Calculated properties

Task: estimate the WC result for a neutral Mg-on-Sn antisite in Mg3Sn (space group Pm-3m) (32-atom cell) (remark: doubtful).
Answer: density of states within about 0.4 eV of the Fermi energy 0.423 states/eV per atom

Q: What does r2SCAN+rVV10 give for a neutral La vacancy in CsCl-type LaHg (space group Pm-3m) (32-atom cell) (remark: doubtful)?
A: The density of states within about 0.4 eV of the Fermi energy is 1.032 states/eV per atom.

Q: What does optB88-vdW give for a neutral W-on-Se antisite (W_Se) (site 2 of 4) in NbW₃Se₈ (space group P6̄m2) (36-atom cell, from the pure elements) (remark: doubtful: it includes the strain energy of another functional's geometry)?
A: The E_f is 5.27 eV.

Task: estimate the HSE06@PBE result for the (101̄0) 4H-SiC surface (5.4 Å film, hydrogen-capped).
Answer: ionization potential 5.72 eV

Q: What does GGA-PBEsol give for Zr3CN2 (space group Immm) (remark: doubtful: it includes the strain energy of another functional's geometry)?
A: The formation energy per atom is -1.66 eV per atom.

Task: estimate the r²SCAN result for HfSn₃S₈ (space group R3̄m).
Answer: length of lattice vector a 7.381 Å and cell parameter along the c axis 17.99 Å

Q: What does r²SCAN give for the (010) ordered W₀.₂₅Mo₀.₇₅ surface (space group Immm) (6.7 Å film) (remark: doubtful: it includes the strain energy of another functional's geometry)?
A: The E_surf is 3.20 J/m².

Task: estimate the GGA-PBEsol result for a neutral H vacancy (V_H) in HAlSe₂ (space group Pnma) (32-atom cell).
Answer: mean radial displacement of the defect's first coordination shell (positive outward) 0.017 Å and max. displacement of host atoms 0.240 Å

Q: What does GGA-PBE give for the (010) Pt₅NiSi₃ surface (space group Amm2) (5.6 Å film)?
A: The vacuum work function is 5.26 eV.

Task: estimate the LDA result for ordered SrHf₀.₂₅Ti₀.₂₅Zr₀.₅O₃ (space group P4/m) (remark: doubtful: it includes the strain energy of another functional's geometry).
Answer: formation energy per atom -3.64 eV per atom

Q: What does GGA-PBEsol give for the (101̄0) Sc₂InAl₃N₆ surface (space group P31m) (4.9 Å film)?
A: The electron affinity is 2.75 eV.

Task: estimate the PBE+D3(BJ) result for In2GaSe4 (space group P3m1).
Answer: formation energy per atom -0.44 eV per atom

Task: estimate the GGA-PBEsol result for Sr₂LaRuO₆ (space group R3̄) (remark: not the ground state).
Answer: maximum spin magnetic moment on a single atom 1.507 μ_B

Task: estimate the SevenNet-l3i5+D3(BJ) (machine-learned potential) result for a neutral P vacancy (site 2 of 2) in Ga2PAs (space group R3m) (32-atom cell, from the pure elements).
Answer: E_f 2.91 eV

Task: estimate the GGA-PBE result for Li2AgPd (space group Fm-3m).
Answer: density of states within about 0.2 eV of the Fermi energy 0.219 states/eV per atom and Fermi-surface average of vF 9.493 10⁵ m/s

Task: estimate the GGA-PBEsol result for GeCSi₆ (space group R3) (remark: doubtful: it includes the strain energy of another functional's geometry).
Answer: enthalpy of mixing ΔH_mix from the R3̄ end members GeSi₃ and CSi₃ 135.9 meV per atom

Task: estimate the r2SCAN+rVV10 result for the (110) rock-salt TaC surface (space group Fm3̄m) (15.7 Å film).
Answer: density of states within about 0.2 eV of the Fermi energy 0.315 states/eV per atom

Task: estimate the HSE result for a 2D sheet of Sb₂Se₂Te (space group R3m) (3 layers).
Answer: calculated minimum direct energy gap 0.240 eV

Q: What does r²SCAN give for a neutral Ga vacancy (V_Ga) (6-fold site) in GaAlO₃ (space group R3m) (40-atom cell)?
A: The net magnetic moment of the simulation cell (spin only) is 3 μ_B and the maximum spin magnetic moment on a single atom is 0.320 μ_B.

Task: estimate the vdW-DF2 result for ordered TiNCl₀.₇₅Br₀.₂₅ (space group Fmm2).
Answer: calculated minimum direct energy gap 0.694 eV

Q: What does r²SCAN give for VBGe₂ (space group P3m1)?
A: The calculated band-gap energy is 0.00 eV.

Task: estimate the GGA-PBEsol result for a neutral Se vacancy in a sheet of MnP2GeSe6 (30-atom cell, from the pure elements).
Answer: E_f 0.63 eV

Task: estimate the GGA-PBEsol result for K₂PdBrCl₃ (space group Amm2).
Answer: highest Γ-point phonon frequency of the simulation cell 334.3 cm-1 and enthalpy of mixing ΔH_mix from the P4/mmm end members K₂PdBr₄ and K₂PdCl₄ 0.967 meV per atom

Task: estimate the HSE result for a 2D sheet of MoSSe.
Answer: calculated largest energy gap near the Fermi level 1.954 eV and calculated E_LUMO − E_HOMO 1.954 eV

Task: estimate the HSE06@PBE result for InSe (space group R3m).
Answer: calculated minimum direct energy gap 0.887 eV
In the lab, it shows a smallest direct gap of 1.35 eV (rhombohedral).

Task: estimate the GGA-PBEsol result for Fe2Co6NiSi3 (space group P-3m1).
Answer: formation energy per atom -0.40 eV per atom

Task: estimate the GGA-PBEsol result for a neutral O vacancy (V_O) (site 6 of 6) in ordered Hf₀.₇₅Zr₀.₂₅O₂ (space group Pmm2) (24-atom cell, from the pure elements) (remark: doubtful: it includes the strain energy of another functional's geometry).
Answer: E_f 6.23 eV

Q: What does GGA-PBE give for ordered SrHf₀.₂₅Zr₀.₂₅Ti₀.₅O₃ (space group I4/mmm)?
A: The formation energy per atom is -3.18 eV per atom.

Q: What does vdW-DF-C09 give for the (112̄0) ordered PbS₀.₂Se₀.₄Te₀.₄ surface (space group R3m) (4.4 Å film)?
A: The electron affinity is 3.37 eV.

Q: What does GGA-PBE give for the (001) surface of KO4Cl (space group Pnma) (10.9 Å film) (remark: doubtful: it includes the strain energy of another functional's geometry)?
A: The E_surf is 0.14 J/m².

Task: estimate the PET-OMat-S (machine-learned potential) result for a P atom occupying a Ge lattice site (P_Ge) in ordered Si₀.₅Ge₀.₂₅Sn₀.₂₅ (space group P3m1) (1 in 9).
Answer: substitution energy -0.29 eV

Q: What does HSE06@PBE give for the (11-20) surface of wurtzite AlN (space group P63mc) (4.7 Å film)?
A: The ionization potential is 6.26 eV.
In the lab, AlN (P63mc) shows an ionisation energy of 9.5 eV (air-exposed epitaxial film, unchanged after sputter and anneal, synchrotron ARUPS).